First-principles data

at 0 K, r²SCAN gives beta-Li₃VO₄ a max. clamped EO coefficient r_ij of 0.63 pm/V, a constant-strain EO figure of merit n³r in the most favorable direction of 3.4 pm/V and a maximum clamped EO figure of merit n³r/ε_r (ε_r in the field direction) of 0.53 pm/V.
at 0 K, r²SCAN gives orthorhombic ScAlN₂ in Pmc2₁ a max. clamped EO coefficient r_ij of 2.03 pm/V, a constant-strain EO figure of merit n³r in the most favorable direction of 25.3 pm/V and a maximum clamped EO figure of merit n³r/ε_r (ε_r in the field direction) of 1.71 pm/V.
at 0 K, the Pockels tensor predicts that tetragonal Ca₈Sb₄H₂O in I4/mmm has a max. clamped EO coefficient r_ij of 0.00 pm/V, a best-direction ratio of clamped n³r to the dielectric constant along the field of 0.00 pm/V and a maximum n³r (clamped) of 0.00 pm/V.
at 0 K, r²SCAN gives LaTiSbO6 in P312 a max. clamped EO coefficient r_ij of 3.82 pm/V, a constant-strain EO figure of merit n³r in the most favorable direction of 34.5 pm/V and a maximum clamped EO figure of merit n³r/ε_r (ε_r in the field direction) of 1.53 pm/V.
at 0 K, r²SCAN gives tetragonal LiAlTiO₄ in P4₁22 a max. clamped EO coefficient r_ij of 0.34 pm/V, a constant-strain EO figure of merit n³r in the most favorable direction of 2.6 pm/V and a maximum clamped EO figure of merit n³r/ε_r (ε_r in the field direction) of 0.15 pm/V.
at 0 K, r²SCAN gives NaIO3 in R3c a max. clamped EO coefficient r_ij of 14.34 pm/V, a constant-strain EO figure of merit n³r in the most favorable direction of 86.6 pm/V and a maximum clamped EO figure of merit n³r/ε_r (ε_r in the field direction) of 11.98 pm/V.
at 0 K, r²SCAN+rVV10 gives defect chalcopyrite CdGa₂Te₄ a max. clamped EO coefficient r_ij of 6.41 pm/V, a maximum n³r (clamped) of 165.1 pm/V and a best-direction ratio of clamped n³r to the dielectric constant along the field of 14.47 pm/V.
at 0 K, r²SCAN+rVV10 gives CaYAlO4 in I4mm a max. clamped EO coefficient r_ij of 2.70 pm/V, a constant-strain EO figure of merit n³r in the most favorable direction of 20.8 pm/V and a maximum clamped EO figure of merit n³r/ε_r (ε_r in the field direction) of 1.36 pm/V.
at 0 K, r²SCAN predicts that monoclinic KVMoO₆ in Cc has a max. clamped EO coefficient r_ij of 41.83 pm/V, a constant-strain EO figure of merit n³r in the most favorable direction of 391.2 pm/V and a maximum clamped EO figure of merit n³r/ε_r (ε_r in the field direction) of 17.75 pm/V.
at 0 K, r²SCAN+rVV10 predicts that rhombohedral NaVO₃ in R3c has a max. clamped EO coefficient r_ij of 23.05 pm/V, a constant-strain EO figure of merit n³r in the most favorable direction of 258.9 pm/V and a maximum clamped EO figure of merit n³r/ε_r (ε_r in the field direction) of 17.55 pm/V.
at 0 K, PBEsol predicts that rhombohedral RbTaO₃ in R3m has a max. clamped EO coefficient r_ij of 78.52 pm/V, a maximum n³r (clamped) of 1001.7 pm/V and a maximum clamped EO figure of merit n³r/ε_r (ε_r in the field direction) of 10.51 pm/V.
at 0 K, r²SCAN+rVV10 predicts that orthorhombic Cs₂SnI₂Cl₂ in Fmm2 has a max. clamped EO coefficient r_ij of 88.60 pm/V, a constant-strain EO figure of merit n³r in the most favorable direction of 706.5 pm/V and a maximum clamped EO figure of merit n³r/ε_r (ε_r in the field direction) of 26.35 pm/V.
at 0 K, r²SCAN gives tetragonal AlVO₄ in I-4 a max. clamped EO coefficient r_ij of 2.76 pm/V, a maximum n³r (clamped) of 10.8 pm/V and a best-direction ratio of clamped n³r to the dielectric constant along the field of 2.41 pm/V.
at 0 K, r²SCAN+rVV10 predicts that monoclinic KYGeS₄ in P2₁ has a max. clamped EO coefficient r_ij of 3.67 pm/V, a maximum n³r (clamped) of 38.6 pm/V and a best-direction ratio of clamped n³r to the dielectric constant along the field of 3.58 pm/V.
at 0 K, r²SCAN predicts that AgCd(NO2)3 in R3 has a max. clamped EO coefficient r_ij of 5.98 pm/V, a maximum n³r (clamped) of 19.5 pm/V and a best-direction ratio of clamped n³r to the dielectric constant along the field of 5.92 pm/V.
at 0 K, r²SCAN+rVV10 predicts that tetragonal ZnIn₂Te₄ in I-4 has a max. clamped EO coefficient r_ij of 6.22 pm/V, a maximum n³r (clamped) of 161.2 pm/V and a best-direction ratio of clamped n³r to the dielectric constant along the field of 13.78 pm/V.
at 0 K, the Pockels tensor predicts that monoclinic NaSbP₂Se₆ in P2₁/c has a max. clamped EO coefficient r_ij of 0.00 pm/V, a maximum clamped EO figure of merit n³r/ε_r (ε_r in the field direction) of 0.00 pm/V and a constant-strain EO figure of merit n³r in the most favorable direction of 0.0 pm/V.
at 0 K, the Pockels tensor gives CsH3P2O6 in P-1 a max. clamped EO coefficient r_ij of 0.00 pm/V, a maximum clamped EO figure of merit n³r/ε_r (ε_r in the field direction) of 0.00 pm/V and a constant-strain EO figure of merit n³r in the most favorable direction of 0.0 pm/V.
at 0 K, r²SCAN gives ScAlTa2O8 in Cm a max. clamped EO coefficient r_ij of 2.96 pm/V, a constant-strain EO figure of merit n³r in the most favorable direction of 23.3 pm/V and a maximum clamped EO figure of merit n³r/ε_r (ε_r in the field direction) of 1.90 pm/V.
at 0 K, r²SCAN predicts that Ca2ScNbO6 in R3 has a max. clamped EO coefficient r_ij of 11.96 pm/V, a constant-strain EO figure of merit n³r in the most favorable direction of 106.3 pm/V and a maximum clamped EO figure of merit n³r/ε_r (ε_r in the field direction) of 3.69 pm/V.
at 0 K, r²SCAN+rVV10 predicts that rhombohedral CsGeBr3 in R3m has a max. clamped EO coefficient r_ij of 46.85 pm/V, a constant-strain EO figure of merit n³r in the most favorable direction of 533.7 pm/V and a maximum clamped EO figure of merit n³r/ε_r (ε_r in the field direction) of 37.80 pm/V.
at 0 K, r²SCAN predicts that tetragonal CaSnP₂ in I-42d has a max. clamped EO coefficient r_ij of 3.41 pm/V, a maximum n³r (clamped) of 82.1 pm/V and a best-direction ratio of clamped n³r to the dielectric constant along the field of 4.99 pm/V.
at 0 K, r²SCAN gives Ca3(BH4)3As in P-43m a max. clamped EO coefficient r_ij of 0.95 pm/V, a constant-strain EO figure of merit n³r in the most favorable direction of 8.9 pm/V and a maximum clamped EO figure of merit n³r/ε_r (ε_r in the field direction) of 1.00 pm/V.
at 0 K, r²SCAN predicts that hexagonal GeTe in P6₃mc has a max. clamped EO coefficient r_ij of 7.76 pm/V, a maximum n³r (clamped) of 53.5 pm/V and a maximum clamped EO figure of merit n³r/ε_r (ε_r in the field direction) of 14.65 pm/V.